Simulation summary

compound, space group, case, method, remark, specific surface energy [J/m²]
In4PAs3, Pmn21, "(010) surface, 17.1 Å film", PBEsol, -, 0.54
Ti2W2CN, I-4m2, "(100) surface, 4.2 Å film", PET-OMAD-S (machine-learned potential), -, 2.25
HfZr2C3, P-3m1, "(10-10) surface, 5.7 Å film", MACE-MPA-0 (machine-learned potential), -, 3.39
monoclinic Pd8Pt2Rh, C2/m, "(001) face, 5.9 Å film", HSE06, doubtful: it includes the strain energy of another functional's geometry, 1.84
tetragonal Ir3Zr2Mg, P4/mmm, "(101) face, 12.4 Å film", PBEsol, -, 2.40
tetragonal NiZnYGe2, I-4m2, "(100) face, 4.0 Å film", HISS, doubtful: it includes the strain energy of another functional's geometry, 1.36
hexagonal Ni3PtCo3, P63/m, "(10-10) face, 11.5 Å film", CHGNet 0.3.0 (machine-learned potential), -, 1.67
hexagonal ZrY2Mg6, P6/mmm, "(10-10) face, 7.7 Å film", PBEsol, -, 0.98
orthorhombic CrNb5, Cmmm, "(010) face, 6.7 Å film", HSE06, doubtful: it includes the strain energy of another functional's geometry, 2.29
delta-AlLiO2, -, "(110) face, 8.2 Å film", PBEsol, -, 2.06
phenacite-type Ge3N4, -, "(10-10) face, 13.9 Å film", r2SCAN, -, 1.85
hexagonal PtCoFe, P-6m2, "(11-20) face, 6.1 Å film", EAM (force field), -, 2.25